## zinc-blende SiGe, Mn$_{\mathrm{i}}$, an ordered alloy, charge +2, spin 5/2, about Td symmetry, nucleus: Ge with 4 Si at 2.40 Å, 4.91 Å from the atom with the most spin, mean of 4 alike
HSE06 results
remark: the isotropic part lacks core polarization
principal ⁷³Ge hyperfine value (smallest in size): -0.61 MHz
principal ⁷³Ge hyperfine value (middle in size): -0.61 MHz
principal ⁷³Ge hyperfine value (largest in size): -1.41 MHz

## bare Ge(111)-(2×2) surface with adatoms, reaction H2S(g) → SH* + H* (dissociative adsorption; SH goes to the Ge adatom and H to the Ge rest atom) at an adatom and the nearest rest atom (bare Ge and bare Ge), surface cell area 1.66 nm²
RPBE//r2SCAN+rVV10 results
remark: not checked against measurements
adsorption energy before reaction (negative if bound): 0.09 eV
reaction energy (from the separated reactants to the product): -0.66 eV

## the gas-phase ion-pair formation e⁻ + PH(NEt2)2 → P(NEt2)2⁺ + H⁻ + e⁻
ωB97M-V//ωB97X-D3(BJ) results
remark: not checked against measurements
thermochemical threshold energy at 0 K: 7.65 eV

## amorphous oxide with a metal composition of In:Ga:Zn = 3:2:1, O atom (bonded to 3 In; 3.17 Å from the defect) at an O vacancy holding one H (charge +1; as H on metal; the missing O was bonded to 3 In and 1 Ga; nearest metals In at 2.1 Å, In at 2.3 Å, In at 2.3 Å, Ga at 2.4 Å and Ga at 3.7 Å)
HSE06 on r2SCAN geometries results
remark: such values missed their lab check; a learned potential made the glass
quadrupole coupling C_Q of ¹⁷O: 4.85 MHz

## loss of one H atom from adsorbed CH$_2$C to the Rh(100) surface, leaving CHC* and H*
r2SCAN+rVV10//rev-vdW-DF2 results
remark: the same calculation in rev-vdW-DF2 missed its lab check
activation barrier from the adsorbed reactant: 0.45 eV

## t-phase Hf$_{0.5}$Zr$_{0.5}$O$_2$ (P42/nmc) with 12.5% Y (cation-site basis) and 3.12% compensating O vacancies (O-site basis), lattice-matched to the polar phase's (001) plane under 0% biaxial strain, own minimum-energy orientation, cation disorder from a single Hf$_{14}$Zr$_{14}$Y$_4$O$_{62}$ SQS
HSE06 on r2SCAN+rVV10 geometries results
remark: not checked against measurements; the tetragonal cell is distorted, and is tetragonal only on average
highest filled level relative to the polar Pca21 film's (aligned at the anions): -0.07 eV
lowest empty level relative to the polar Pca21 film's (aligned at the anions): 0.15 eV

## amorphous oxide with a metal composition of In:Ga:Zn = 3:1:2, O atom (neighbours Ga at 1.93 Å (which has 5 O), In at 2.18 Å (6 O), In at 2.20 Å (6 O), In at 2.23 Å (5 O); 3.97 Å from the defect) at an O vacancy with one H 2.0 Å away (charge -1; as H on metal; the missing O was bonded to 3 In; the metals nearest to the vacant site are In at 1.7 Å, In at 1.7 Å, In at 2.2 Å, Ga at 3.6 Å and Ga at 3.6 Å)
r2SCAN results
remark: such values missed their lab check; a learned potential made the glass; metals trap two of the electrons, and in HSE06 such forms are almost never as stable as charge +1
quadrupole coupling C_Q of ¹⁷O: -3.10 MHz
field-gradient asymmetry η: 0.54

## amorphous Ga-Zn-O with Ga:Zn = 1:2, Zn atom (bonded to 5 O at 1.97 to 2.17 Å), melt-quench model no. 3, without defects
r2SCAN results
remark: such values missed their lab check; a learned potential made the glass
quadrupole coupling C_Q of ⁶⁷Zn: 28.0 MHz
field-gradient asymmetry η: 0.75

## vitreous As$_2$Se$_3$, one H2 molecule, energetically preferred site in one glass model, centered 3.15 Å from the nearest atom of the unperturbed network, closest approach H–As at 3.14 Å, guest at rest
r2SCAN+rVV10 results
remark: a learned potential made the glass
harmonic wavenumber of the guest with the glass held still (highest mode): 4300 cm-1
harmonic wavenumber of the guest with the glass held still (2nd highest mode): 290 cm-1
harmonic wavenumber of the guest with the glass held still (3rd highest mode): 260 cm-1
harmonic wavenumber of the guest with the glass held still (4th highest mode): 210 cm-1
harmonic wavenumber of the guest with the glass held still (5th highest mode): 180 cm-1

## titanium substituting for gallium near the interface of amorphous Al$_2$O$_3$ on amorphous InGaZnO$_4$, 0.5 Å into the amorphous InGaZnO4 from interface 2, at a site bonded to 5 O, Fermi level at the VBM of amorphous InGaZnO4, against hcp Ti and α-Ga
HSE06 results
remark: one site in one model; a hybrid's energy for a metal is a doubtful reference; not checked against measurements
formation energy (charge +1): -6.53 eV
formation energy (charge 0): -3.03 eV

## gaseous MnCp(CO)(N2), name: carbonyl(cyclopentadienyl)(dinitrogen)manganese
binary-encounter-Bethe (BEB) theory on Hartree-Fock orbitals with an ωB97M-V threshold results
remark: not checked against measurements; a ground state's spin is unsure
total electron-impact ionization cross section at 50 eV: 16.5 Å²
total electron-impact ionization cross section at 70 eV: 18.1 Å²
total electron-impact ionization cross section at 100 eV: 18.3 Å²
total electron-impact ionization cross section at 200 eV: 15.3 Å²
total electron-impact ionization cross section at 500 eV: 9.47 Å²
total electron-impact ionization cross section at 1000 eV: 5.87 Å²

## Si dangling bond with three C neighbors and an added Br atom near the polar 4H-SiC/SiO$_2$ interface, interface 1 (SiO$_2$ on the silicon face, (0001), of 4H-SiC), 0.8 Å into the 4H-SiC
HISS results
remark: one site in one model; the site was built around H, so may be tight; a lower structure may be missing; its depth differs with its charge; not checked against measurements
binding energy (positive if bound) relative to a free Br atom (charge 0 before and after): 1.81 eV
binding energy (positive if bound) relative to a free Br atom (Fermi level at the VBM of 4H-SiC): -0.19 eV
binding energy (positive if bound) relative to a free Br atom (Fermi level at mid-gap of 4H-SiC): 1.65 eV
binding energy (positive if bound) relative to a free Br atom (Fermi level at the CBM of 4H-SiC): 1.67 eV

## bare Cu(111), adsorbed product of the step Ta(NMe2)5 → Ta(NMe2)4* + NMe2*, coverage 1.14 per nm²
r2SCAN on r2SCAN+rVV10 geometries results
remark: the product may have lower forms
work function with the adsorbate: 2.43 eV

## reaction MoCp2Cl2* + B* → MoCp2Cl* + BCl* on Mo(110)
harmonic transition-state theory on optB88-vdW//rev-vdW-DF2 results
remark: the same calculation in rev-vdW-DF2 missed its lab check on barriers; the barrier may be far too high, as the path may not begin at the reactant's lowest pose
log10 of the forward rate constant in s⁻¹ (200 °C, per site at unit coverages): -2.8
log10 of the forward rate constant in s⁻¹ (300 °C, per site at unit coverages): 0.0
log10 of the forward rate constant in s⁻¹ (400 °C, per site at unit coverages): 2.0

## sapphire (Al$_2$O$_3$), Pt$_{\mathrm{Al}}$, charge -2, spin 1/2, about C1 symmetry, nucleus: Pt with 3 O at 2.01 to 2.12 Å, part of the defect and with the most spin
HSE06 results
remark: transition-metal guests' couplings missed their lab check; this charge is never the stable one; much of the isotropic part may be the PAW potential's error; the orbital term is left out, and may be large
principal ¹⁹⁵Pt hyperfine value (smallest in size): -273 MHz
principal ¹⁹⁵Pt hyperfine value (middle in size): 533 MHz
principal ¹⁹⁵Pt hyperfine value (largest in size): 597 MHz
core-polarization part of the isotropic ¹⁹⁵Pt hyperfine coupling: -1302 MHz

## t-Hf$_{0.5}$Zr$_{0.5}$O$_2$ (101) slab in vacuum (P42/nmc, 6 cation layers), Miller indices for a 3.6 × 3.6 × 5.2 Å cell, alternating Hf and Zr planes, unpassivated, 2 Dy_Hf + 1 V_O per 45 Å² cell, dopants in the subsurface cation layer
r2SCAN+rVV10 results
remark: not checked against measurements
mean effective coordination number of Dy: 7.6
mean bond length of Dy: 2.320 Å
mean Bader charge of Dy: 2.13 e
shortest distance from Dy to Dy: 3.62 Å
shortest distance from Dy to O vacancy: 4.03 Å
mean change in the bond vectors far from the dopants: 0.04 Å

## polar orthorhombic (Pca21) HfO2 with Y on 6.25% of the cation sites and compensating vacancies on 1.56% of the O sites, (111) film at -3% biaxial strain, one quasi-random Hf30Y2O63 cell, uniform polarization reversal with oxygen crossing the cation planes, through Pbcm
HSE06 on r2SCAN+rVV10 geometries results
calculated band gap (at the transition state): 4.68 eV

## additional B atom in a-TaN, one supercell, rate-limiting saddle of the lowest-barrier percolating path, N at 1.39 Å and Ta at 2.13, 2.33 and 2.36 Å nearby, without ZPE
RPBE on rescaled r2SCAN geometries results
remark: not checked against measurements; for H in metallic glasses such barriers are mostly above the measured ones; a learned potential made the glass
activation energy of permeation (per atom, from α-rhombohedral B): 2.34 eV

## bare β-Si3N4(0001), C atom (in C4F5; bonded to F and 2 C, and to N of the surface) of reacted octafluorocyclobutane (split into C4F5 (on N and Si) and 3 × F (on Si)), coverage 0.67 per nm²
r2SCAN ΔSCF on r2SCAN+rVV10 geometries results
remark: not checked against measurements; the surface is metastable, as it has a lower form; other products may be lower
core-level C 1s binding-energy shift (relative to C bonded to 2 F and 2 C in gaseous C4F8): -2.13 eV
initial-state part of the C 1s shift (relative to C bonded to 2 F and 2 C in gaseous C4F8): -0.39 eV
final-state (screening) part of the C 1s shift (relative to C bonded to 2 F and 2 C in gaseous C4F8): -1.74 eV

## reaction Ru(Me-amd)2(CO)2* → Ru(Me-amd)2(CO)* + CO* on Ru(10-15) precovered with 5.9 NH per nm², 1.69 nm² cell, Me-amd: N,N'-dimethylacetamidinate
harmonic transition-state theory on r2SCAN+rVV10//rev-vdW-DF2 results
remark: the same calculation in rev-vdW-DF2 missed its lab check on clean surfaces' barriers; the layer rearranges into a higher form than its reference, and a lower one may exist; the search may have missed a lower arrangement of the layer; any barrier to entering the layer is left out; may be too fast, as any rise to the separated fragments isn't counted
log10 of the reaction probability per collision from the gas (300 °C, if the layer doesn't block it): 0.0

## amorphous In-Zn oxide (In:Zn = 1:1), In atom (bonded to 5 O; 3.35 Å from the defect) at an O vacancy (charge +2; the missing O was bonded to 1 In and 2 Zn; nearest metals Zn at 2.1 Å, Zn at 2.1 Å, In at 2.5 Å, In at 3.4 Å and Zn at 3.5 Å)
LAK on r2SCAN geometries results
remark: such values missed their lab check, which had only other elements; a learned potential made the glass
quadrupole coupling C_Q of ¹¹⁵In: -125 MHz

## 4H-SiC (P6$_3$mc, no. 186), B$_{\mathrm{C}}$-As$_{\mathrm{Si}}$ complex, 4H polytype, charge +1, spin 1/2, on the quasi-cubic site of C and the quasi-cubic site of Si, about C1 symmetry, nucleus: Si with 3 C at 1.87 to 1.90 Å and 1 B at 2.00 Å, 2.0 Å from the atom with the most spin
HSE06 results
remark: probably depends on the cell's size
net spin on the atom (in its Voronoi cell): 0.071 electrons
net s spin on the atom (in its PAW sphere): 0.001 electrons
net p spin on the atom (in its PAW sphere): 0.041 electrons
net d spin on the atom (in its PAW sphere): 0.013 electrons

## gaseous VH(OEt)3, name: triethoxohydridovanadium
ωB97M-V//ωB97X-D3(BJ) results
V 3d share of the extra electron's orbital in the relaxed anion: 88 %
O 2p share of the extra electron's orbital in the relaxed anion: 6 %
share of the extra electron's orbital in the relaxed anion that lies outside the free atoms' occupied shells: 4 %
root-mean-square radius of the extra electron's orbital in the relaxed anion: 1.1 Å

## alpha-cristobalite SiO$_2$ (101) surface carrying 4.9 × 10¹⁴ single silanols/cm², band of the O-H stretch of OH bonded to Hf (the 2nd highest in wavenumber of 3 such; one mode per cell) at the reacting site after the step O-Hf(NEtMe)(OH)2* + H2O → O-Hf(OH)3* + HNEtMe (earlier: Hf(NEtMe)4 binds at O-H and loses NEtMe as HNEtMe, then H2O replaces the grafted group's NEtMe with OH, releasing HNEtMe (twice)), 1.6 nm² supercell
PBEsol results
remark: the product may have lower forms
mean length of the stretching bonds: 0.969 Å